Crystal; Space group; Theory; Remark; Heat of formation [eV atom⁻¹]
orthorhombic CaPdIn2; Cmcm; HSE06; doubtful: it includes the strain energy of another functional's geometry; -0.74